Task: estimate the r²SCAN+rVV10 result for a neutral Al-on-Sn antisite in Sr3Al2SnGe (Imm2) (35-atom cell, from the pure elements) (remark: doubtful: it includes the strain energy of another functional's geometry).
Answer: formation energy 1.26 eV

Q: What does PBEsol give for a neutral Mg vacancy (next to 5 Mg and 3 Pt) in Mg5Pt2 (P-1) (28-atom cell, Pt-rich)?
A: The formation energy is 0.56 eV.

Q: What does optB88-vdW give for a neutral S vacancy (site 2 of 5) in Cd8S7Se (Pmm2) (32-atom cell, from the pure elements) (remark: doubtful: it includes the strain energy of another functional's geometry)?
A: The formation energy is 2.63 eV.

Task: estimate the PBEsol result for a neutral hafnium-on-iridium antisite in HfFeIr2Co2Ga2 (P-4m2, #115) (32 atoms per supercell, pure elements as reference).
Answer: formation energy 1.87 eV

Task: estimate the PBEsol result for a neutral gold-on-cadmium antisite in CsAuCdSe2 (C2/m, #12) (30 atoms per supercell, pure elements as reference).
Answer: formation energy 1.92 eV

Task: estimate the r²SCAN-L result for a neutral tin vacancy in Sc10Sn3Sb3 (P-62m, #189) (32 atoms per supercell, pure elements as reference) (remark: doubtful: it includes the strain energy of another functional's geometry).
Answer: formation energy 3.36 eV

Task: estimate the HSE06 result for a neutral Nb-on-Pd antisite in NbPt5Pd2 (I4/mmm) (32-atom cell, from the pure elements) (remark: doubtful: it includes the strain energy of another functional's geometry).
Answer: formation energy -2.43 eV

Task: estimate the r2SCAN result for a neutral sulfur-on-antimony antisite (3-fold site) in a sheet of Sb2AsS2 (30 atoms per supercell, pure elements as reference).
Answer: formation energy 0.73 eV